Q: What does r2SCAN give for tetragonal ZnNi2Fe (space group I4/mmm)?
A: The formation enthalpy is -0.2 eV/atom.

Task: estimate the HSE06 result for tetragonal ordered In0.75Ga0.25P (space group I-42m).
Answer: V/N 24 Å³ per atom

Task: estimate the r2SCAN result for the (10-2) surface plane of triclinic Cd2B2O5 (cadmium pyroborate) (space group P-1).
Answer: surface energy per unit area 0.5 J/m²

Task: estimate the HSE06 result for monoclinic Sn15RhMg7TlO40 (space group Pm).
Answer: bandgap calculated with spin–orbit coupling (SOC) 1.92 eV, crystal density 5.77 g/cm³ and E_compound − E_competing phases 67 meV/atom

Task: estimate the HSE06 result for trigonal Mo2PtO8 (space group P-3).
Answer: magnetization M 0.0 μB/atom

Q: What does r2SCAN+rVV10 give for the (001) tetragonal Ir6Ba2Na3B6 surface (space group I4/mmm) (terminated at a different atomic plane)?
A: The surface energy per unit area is 0.3 J/m².

Q: What does r2SCAN give for monoclinic Ta4TiAlLa4TlO20 (space group P2_1)?
A: The V/N is 13 Å³ per atom.

Q: What does r2SCAN give for TlInO2 (space group R-3m)?
A: The B0 is 106 GPa.

Q: What does r2SCAN give for triclinic V16Zn6GdNaO48 (space group P1)?
A: The V/N is 11 Å³ per atom.

Q: What does r2SCAN give for trigonal Al22ZnZrAs24 (space group P3m1)?
A: The formation enthalpy is -0.6 eV/atom.

Q: What does r2SCAN give for tetragonal SnRu4Sc2Te (space group P4/mmm)?
A: The B0 is 191 GPa.

Q: What does r2SCAN+rVV10 give for HgSc2SnS6 (space group I41/amd)?
A: The magnetization M is 0.0 μB/atom.

Q: What does HSE06 give for rhombohedral Sn2PbGeTe4 (space group R3m)?
A: The theoretical E_gap is 0.7 eV.

Q: What does r2SCAN give for tetragonal Zn4Ni7Te2 (space group P4mm) (remark: the magnetic order is undecided)?
A: The largest atomic magnetic moment is 0.18 μ_B, the saturation magnetisation μ_0M_s is 0.02 T, the absolute value of the spin polarization at EF is 10 % and the magnetic energy difference ΔE = E_other − EFM (lowest-energy other order) is -1 meV per magnetic atom.

Q: What does r2SCAN give for the (010) surface of LaLuO3 (space group Pnma)?
A: The surface energy per unit area is 1.2 J/m².

Task: estimate the a fit to the RPA's screening (on r2SCAN's bands) result for tetragonal ordered Mg0.2Hg0.8S (space group I-4m2).
Answer: inverse screening length 1.19 Å⁻¹

Q: What does r2SCAN+rVV10 give for Va_Cd^{×} in orthorhombic Cd2HgRb2Te4 (space group I222) (Cd-rich growth conditions)?
A: The ΔEf is 1.6 eV.

Q: What does HSE06 give for cubic La3AsTe3 (space group I4_132)?
A: The theoretical E_gap is 1.0 eV.

Task: estimate the r2SCAN+rVV10 result for monoclinic InZn3Cd3MgLiS9 (space group Pm).
Answer: V/N 22 Å³ per atom

Q: What does r2SCAN give for cubic In4Ag9 (space group P-43m)?
A: The formation enthalpy is -0.1 eV/atom.

Q: What does r2SCAN+rVV10 give for hexagonal Bi2ZrSc (space group P-6m2)?
A: The B0 is 74 GPa.

Q: What does r2SCAN+rVV10 give for monoclinic ReCu2Cl6 (space group P2_1/c)?
A: The crystal density is 4.55 g/cm³ and the cohesive energy Ec is 3.47 eV/atom.

Q: What does r2SCAN give for orthorhombic Y3Ge5?
A: The magnetization M is 0.0 μB/atom.

Q: What does r2SCAN+rVV10 give for the (101) orthorhombic LiF2 surface (space group Pnnm)?
A: The semilocal ionisation potential IP = E_vac − EV is 9.35 eV and the electron affinity (semilocal DFT) is 7.22 eV.

Task: estimate the r2SCAN+rVV10 result for monoclinic In3Te2Se2 (space group C2/m).
Answer: crystal density 6.44 g/cm³, E_compound − E_competing phases 35 meV/atom, cohesive energy Ec 3.12 eV/atom and Fermi-level density of states 0.21 per eV per atom

Q: What does PBEsol give for the (10-14) surface of calcite-type ScBO3 (space group R-3c)?
A: The ionisation energy is 6.9 eV.

Q: What does r2SCAN give for orthorhombic ThTeSe (space group Pnma)?
A: The crystal density is 8.55 g/cm³, the E_compound − E_competing phases is -77 meV/atom and the cohesive energy Ec is 5.38 eV/atom.

Q: What does r2SCAN+U give for monoclinic MoPbO5 (space group C2/c)?
A: The magnetization M is 0.0 μB/atom.

Task: estimate the r2SCAN result for L10 ZnPt.
Answer: B0 198 GPa

Task: estimate the HSE06 result for monoclinic Hf2Mn2CeO8 (space group C2/m).
Answer: formation enthalpy -3.0 eV/atom

Task: estimate the r2SCAN result for tetragonal ReWSrNaO8 (space group I-4).
Answer: theoretical E_gap 3.6 eV

Task: estimate the r2SCAN+rVV10 result for Na9Ba10AgTe10F10 (space group P-4).
Answer: V/N 27 Å³ per atom